Computed values

| formula | case | functional | remark | energy of the heaped or upright form less the flat-lying form [eV] |
|---|---|---|---|---|
| 6-atom Ag nucleus on H-terminated Si(111) (1 H per top Si) | unreacted with the surface | rev-vdW-DF2 | the same calculation in r2SCAN+rVV10 missed its lab check; a larger cell may hold a lower, longer shape; rests on an intact structure that is metastable against reacting with the surface | 0.00 |
| a 3-atom Al cluster on bare MgO(100) | unreacted with the surface | GGA-PBEsol | the same calculation in r2SCAN+rVV10 missed its lab check | 0.01 |
| adsorbed iridium cluster of 5 atoms on clean α-MoO3(010) | unreacted with the surface | rev-vdW-DF2 | the same calculation in r2SCAN+rVV10 missed its lab check; the flat form isn't level | -0.84 |
| supported Ru_6 cluster on a single layer of WS2 | unreacted with the surface | HSE06+D3(BJ)//r2SCAN+rVV10 | the same calculation in r2SCAN+rVV10 missed its lab check; the program warned about an electronic state; its magnetic state differs between methods; the flat form isn't level | -2.05 |
| a 4-atom Mo cluster on bare WC(0001), ending in W | unreacted with the surface | RPBE | the same calculation in r2SCAN+rVV10 missed its lab check | 1.52 |
| a 5-atom W cluster on Cu(111) | unreacted with the surface | r2SCAN+rVV10 | this method missed its lab check | -0.59 |
| clean TaC(100) surface with an adsorbed Co_6 cluster | unreacted with the surface | RPBE | the same calculation in r2SCAN+rVV10 missed its lab check; a larger cell may hold a lower, longer shape; the program warned about an electronic state | -0.45 |
| a 4-atom Cu cluster on bare TiN(100) | unreacted with the surface | r2SCAN+rVV10 | this method missed its lab check | -0.04 |
| Ru(0001)-supported Pd6 cluster | unreacted with the surface | RPBE | the same calculation in r2SCAN+rVV10 missed its lab check; a larger cell may hold a lower, longer shape | 1.28 |
| supported Ni_3 cluster on a single layer of MoS2 | unreacted with the surface | GGA-PBEsol | the same calculation in r2SCAN+rVV10 missed its lab check | 1.67 |
| Pt(111)-supported Rh3 cluster | unreacted with the surface | r2SCAN+rVV10 | this method missed its lab check; includes a change of the slab's own moment; the program warned about an electronic state; the heaped form may be barely stable, or a saddle; its magnetic state differs between methods | 2.16 |
| a 4-atom Ni cluster on α-cristobalite SiO2(101) with 4.9 F per nm² | unreacted with the surface | rev-vdW-DF2 | the same calculation in r2SCAN+rVV10 missed its lab check | -0.85 |
| m-HfO2(-111)-supported Au_6 cluster (bare support) | unreacted with the surface | GGA-PBEsol | the same calculation in r2SCAN+rVV10 missed its lab check; rests on an intact structure that is metastable against reacting with the surface; the flat form isn't level | -0.23 |
| Al(111)-supported Ag2 cluster | unreacted with the surface | GGA-PBEsol | the same calculation in r2SCAN+rVV10 missed its lab check | 1.38 |
| W_2 on hydroxylated α-Al2O3(0001) (15.3 bridging OH nm⁻²) | unreacted with the surface | GGA-PBEsol | the same calculation in r2SCAN+rVV10 missed its lab check; may include a change of the surface itself; rests on an intact structure that is metastable against reacting with the surface; the flat form isn't level | -0.07 |
| supported Ni_5 cluster on a single layer of WSe2 | unreacted with the surface | r2SCAN+rVV10 | this method missed its lab check; rests on an intact structure that is metastable against reacting with the surface; the flat form isn't level | -0.90 |